First-principles data

| Crystal | Symmetry | Case | Theory | Remark | Result | experiment |
|---|---|---|---|---|---|---|
| sodium bismuth disulfide | P-6m2, hexagonal | on the lattice of InBiS2 | PBEsol | - | mean distance to the nearest neighbour 2.686 Å; mean distance from the Na site to its 2 nearest neighbours 2.643 Å | - |
| roaldite (tetrairon mononitride) | - | - | PBEsol | doubtful | mean distance to the nearest neighbour 2.025 Å; lattice constant a 3.740 Å; mean distance from the Fe site to its first shell of neighbours 2.386 Å | a = 3.8 Å (γ' (cubic)) |
| MoAg | Cmmm | +2% uniaxial strain along [001], other dimensions held | PBEsol | - | mean distance to the nearest neighbour 2.639 Å; shortest distance from Ag to its first shell of neighbours 2.639 Å; longest distance from Ag to its first shell of neighbours 2.963 Å | - |
| La2WO6 | I-42m | +2% biaxial strain in the (001) plane, other dimensions held | PBEsol | - | mean distance to the nearest neighbour 2.082 Å; shortest distance from W to its first shell of neighbours 1.793 Å; longest distance from W to its first shell of neighbours 1.793 Å | - |
| SnZnSe<sub>2</sub> (tin zinc selenide) | P-6m2, hexagonal | on the lattice of SnZnS2 | rev-vdW-DF2 | - | mean distance to the nearest neighbour 2.512 Å; mean distance from the Se site to its first shell of neighbours 2.554 Å | - |
| W3VS8 | Pmm2 | +2.4% shear strain between [001] and [100] | PBE+D3(BJ) | - | mean distance to the nearest neighbour 2.374 Å; shortest distance from V to its first shell of neighbours 2.332 Å; longest distance from V to its first shell of neighbours 2.363 Å | - |
| Tl<sub>2</sub>SiBrI<sub>5</sub> | I4mm, tetragonal | on the lattice of Cs2SiBrI5 | PBEsol | - | mean distance to the nearest neighbour 2.788 Å; mean distance from the Tl site to its 12 nearest neighbours 4.001 Å | - |
| BST 50/50 | Cm, monoclinic | -1.5% uniaxial strain along [010], other dimensions held | PBEsol | - | mean distance to the nearest neighbour 2.058 Å; shortest distance from Ti to its first shell of neighbours 1.868 Å; longest distance from Ti to its first shell of neighbours 2.110 Å | - |
| SrPbTi2O6 | I4mm | +1.5% uniaxial strain along [100], other dimensions held | PBE | - | mean distance to the nearest neighbour 2.014 Å; shortest distance from O to its first shell of neighbours 1.770 Å; longest distance from O to its first shell of neighbours 1.991 Å | - |
| Sr3SnSe | P3m1 | on the lattice of Sr3GeSe | PBE | - | mean distance to the nearest neighbour 3.161 Å; mean distance from the Sn site to its 6 nearest neighbours 3.216 Å | - |
| ScBSb<sub>2</sub> | Pmma, orthorhombic | on the lattice of AlBSb2 | rev-vdW-DF2 | - | mean distance to the nearest neighbour 2.256 Å; mean distance from the Sc site to its 3 nearest neighbours 2.629 Å | - |
| MgZnO<sub>2</sub> (magnesium zinc oxide) | P3m1, trigonal | +1.5% biaxial strain in the (0001) plane, other dimensions held | PBE | - | mean distance to the nearest neighbour 2.016 Å; shortest distance from Zn to its first shell of neighbours 2.025 Å; longest distance from Zn to its first shell of neighbours 2.030 Å | - |